DFT results

Crystal; Symmetry; Case; Functional; Remark; Result
a 2-atom Mo cluster on Ru(0001), with a quarter layer of O in hcp hollows (2×2); -; lowest form found, unreacted with the surface; RPBE; "the same calculation in r2SCAN+rVV10 missed its lab check; rests on an intact structure that is metastable against reacting with the surface"; "Eb/n relative to isolated adatoms (positive = attractive) 0.50 eV; single-atom removal energy, referenced to an isolated adatom on the surface 1.00 eV; energy per atom above the bulk-metal reference 1.76 eV; cluster binding energy per atom with respect to atoms in vacuum (> 0 if bound) 3.89 eV"
interstitial C near the interface of SiO2 on the polar faces of 4H-SiC; -; 4.2 Å into the 4H-SiC from interface 1, the Si face, (0001), of 4H-SiC against SiO2, bonded to 1 C + 2 Si at charge +2, bonded to 1 C + 3 Si at charge -2; HSE06 hybrid DFT; "one site in one model; a lower state of another sort isn't counted; this method missed its lab check"; "trap energy ET − EV for the +1/0 transition, with respect to the a-SiO2 valence band 3.63 eV; (+1/0) charge transition level below the CBM of amorphous SiO2 3.84 eV"
thermal ALD of Al3Sc on Al/Sc-terminated Al3Sc(111) from ScCp3, then AlI3, then H2; -; doses: 10 Pa for 2 s then 100 Pa for 10 s then 100 Pa for 10 s, with 5 s purges; a mean-field microkinetic model on optB88-vdW//rev-vdW-DF2 (worse than guessing on published processes); "this model missed its lab check; the precursor already loosens a ligand as it lands; the model has no sink for the precursor's carbon, so any that stays limits growth; etching, with solid C favoured; that may be false, as this functional puts deposition too far uphill; the amount may depend on the film's assumed reach"; "net Al loading per cycle at T = 400 °C -11 atoms/nm²; net Sc loading per cycle at T = 400 °C -3.8 atoms/nm²"
gaseous PCl2(SMe); -; name: dichloro(methanethiolato)phosphine; ωB97M-V//ωB97X-D3(BJ); -; "S 3p weight in the hole orbital created by vertical ionization 82 %; Cl 3p weight in the hole orbital created by vertical ionization 10 %; H 1s weight in the hole orbital created by vertical ionization 5 %; √⟨r²⟩ of the orbital emptied upon vertical ionization 1.6 angstrom"
AlB2-type ZrB2; P6/mmm; r2SCAN structure; r2SCAN + SOC + Boltzmann transport with a constant mean free path; the same calculation in r2SCAN missed its lab check; "single-band carrier concentration at 295 K from the absolute value of the mean RH 0.367 ×10²² cm⁻³; Hall mobility per nm of mean free path at 295 K 7.38 cm²/(V s)"
CH3I on the Si-terminated (10-12) surface of TaSi2; -; -; rev-vdW-DF2; this method missed its lab check; "adsorption energy E_ads (negative = bound) -0.60 eV; energy of formation from CH4(g), HI(g) and H2(g) 0.06 eV"
transition state of the gas-phase reaction HfI4 + cyclo[NHSiH2NHSiH2] → Hf(cyclo[NSiH2NHSiH2])I3 + HI; -; "singlet path; second reactant: a molecular model of a silazane ring of two Si; surface modeled: silicon nitride"; ωB97X-D3(BJ); -; "d(H–I) of the forming bond 1.69 angstrom; H–I Mayer bond order (forming bond) 0.78"
α-quartz SiO2(0001) with a geminal silanol surface concentration of 9.7 × 10¹⁴ cm⁻²; -; "surface O atom (bonded to Si, and to W of the adsorbate; accepting an H bond from O; 0.3 Å above the adsorbate-free surface's top heavy atom) beside reacted W(NtBu)2(NMe2)2 (turned into C12H31N4W (with H from the slab, on O)), coverage 0.70 per nm²"; r2SCAN+rVV10; other products may be lower; "oxygen–silicon bond length 1.61 angstrom; O–W bond length to the adsorbate 2.12 angstrom; H···acceptor distance of the hydrogen bond accepted from O 1.79 angstrom"
amorphous InGaZnO4; -; "Ga atom (neighbours O at 1.80, 1.88 and 1.90 Å; H at 1.58 Å; nearest metal Zn at 3.23 Å; 1.58 Å from the defect) at an O vacancy holding one H (charge -1; as H on metal; the missing O was bonded to 2 Ga and 1 Zn; nearest metals Zn at 1.6 Å, Ga at 1.8 Å, Ga at 1.9 Å, Zn at 3.2 Å and In at 3.3 Å)"; r2SCAN meta-GGA; "such values missed their lab check; a learned potential made the glass; it may ionize in a larger cell; metals trap two of the electrons, and in HSE06 such forms are almost never as stable as charge +1"; "⁷¹Ga QCC (C_Q) 20.4 MHz; asymmetry parameter η of the electric field gradient tensor 0.83"
c-BN; -; H(i), charge -1, C3v symmetry, local vibrational mode: the 2nd highest of 2, a bend or wag of H across its bond to B, 2-fold degenerate; r2SCAN meta-GGA; -; "harm. freq. 1925 cm^-1; ω_harm (reduced displacement set for functional comparison) 1929 cm^-1; ω_harm (defect H → D) 1413 cm^-1"
NiAl; Pm-3m; under a constant hydrostatic tension of 2 GPa, in tension along [111], other stresses relaxed, stress and strain counted from the hydrostatic state; RPBE; -; "true stress in tension at 1% strain 2.40 GPa; true stress in tension at 2.5% strain 5.55 GPa; true stress in tension at 5% strain 9.91 GPa; true stress in tension at 7.5% strain 13.2 GPa; true stress in tension at 10% strain 15.6 GPa"
gaseous NbO(OH)3; -; name: trihydroxooxoniobium; ωB97M-V//ωB97X-D3(BJ); -; "O 2p weight in the hole orbital created by vertical ionization 99 %; √⟨r²⟩ of the orbital emptied upon vertical ionization 2.0 angstrom"
surface reaction CCC(C)O_ads → CCO_ads + C2_ads over Mo(110); -; -; rev-vdW-DF2; this method missed its lab check; activation energy from the adsorbed reactant 0.48 eV
polar orthorhombic ZrO2 with Ti substituting for 6.25% of the cations; -; (001) film at 0% biaxial strain, one quasi-random Zr30Ti2O64 cell, uniform polarization reversal with the polar and spacer layers swapping roles; r2SCAN+rVV10; not checked against measurements; "energy barrier for polarization reversal 36.8 meV per formula unit; energy difference between the reversed and initial states at fixed dopant positions 0.0 meV per formula unit; Ps = ΔP/2 along the c axis 52.3 μC/cm2"
amorphous gallium zinc oxide with an atomic Ga:Zn ratio of 2:1; -; "O atom (bonded to 4 Ga; 3.43 Å from the defect) at an O vacancy holding one H (charge +1; as H on metal; the missing O was bonded to 3 Ga; nearest metals Ga at 1.8 Å, Ga at 2.0 Å, Ga at 2.3 Å, Zn at 3.2 Å and Ga at 3.3 Å)"; HSE06 on r2SCAN geometries; "such values missed their lab check; a learned potential made the glass"; ¹⁷O quadrupole coupling C_Q (eQV_zz/h) 2.89 MHz
Rh(cyclo[CCHCHCHCH]) adsorbed on Rh(211); -; -; optB88-vdW//rev-vdW-DF2; the same calculation in rev-vdW-DF2 missed its lab check; formation energy referenced to solid Rh and gas-phase CH4 and H2 4.58 eV
the transition state of the gas-phase ligand exchange RuCp2 + AlCl3 → RuCpCl + AlCpCl2; -; singlet path, step 1 of 2; ωB97X-D3(BJ); -; "d(Al–C) for the bond formed by the reaction 2.00 angstrom; Mayer bond order of the new Al–C bond made by the reaction 0.74"
gaseous Hf(NMe2)2(NEtMe); -; name: bis(dimethylamido)(ethylmethylamido)hafnium; binary-encounter-Bethe (BEB) theory on Hartree-Fock orbitals with an ωB97M-V threshold; "not checked against measurements; Hartree-Fock's electronic state may differ from DFT's"; "peak electron-impact TICS 30.6 Å²; energy of the electron-impact ionisation cross-section maximum 74 eV"
gas-phase dissociative electron attachment e⁻ + AlCl(OEt) → Al(OEt) + Cl⁻; -; -; CCSD(T)//ωB97X-D3(BJ); not checked against measurements; reaction threshold energy from thermochemistry at 0 K -0.58 eV
gaseous RhClBr; -; name: bromochlororhodium; ωB97X-D3(BJ); -; "Hirshfeld charge of the rhodium atom 0.47 e; Hirshfeld charge of the chlorine atom -0.25 e; Hirshfeld charge of the bromine atom -0.22 e; integrated spin density on the Rh atom (Hirshfeld partitioning) 2.39; integrated spin density on the Cl atom (Hirshfeld partitioning) 0.30; integrated spin density on the Br atom (Hirshfeld partitioning) 0.31"
single Cr atom on suspended single-layer GaS with one V_S in the top face; -; -; HSE06+rVV10 on r2SCAN+rVV10 geometries; not checked against measurements; barrier to cross the sheet from its most stable binding site 2.97 eV
the gas-phase ion-pair formation e⁻ + CF3CH2OCF2CHF2 → CHF2CFOCH2CF3⁺ + F⁻ + e⁻; -; parent molecule: 1,1,2,2-tetrafluoroethyl 2,2,2-trifluoroethyl ether; r2SCAN-D4//ωB97X-D3(BJ); not checked against measurements; reaction threshold energy from thermochemistry at 0 K 9.43 eV
single O2 molecule in an interstitial position in amorphous 5:1 In-Zn oxide; -; at a site beside a void where it rests at charge 0 as a triplet O2 molecule, with O bonded to In at 2.64 Å, and O bonded to In at 2.47 Å, Fermi level at the conduction band minimum, against O2 gas; HSE06 (relaxed in HSE06); "a learned potential made the glass; not checked against measurements, and a related check on crystals missed; without dispersion; one site in one model"; "formation energy in charge state 0 0.92 eV; formation energy in charge state -1 0.25 eV"
wurtzite GaN; P63mc; Ga on N's site, net spin 1 μB at charge -1 and 0 μB at charge -2; r2SCAN meta-GGA; "one charge would lose its carrier to a band; this method missed its lab check"; "(-1/-2) level relative to the valence band maximum 2.61 eV; (-1/-2) level's depth below the conduction band minimum -0.25 eV"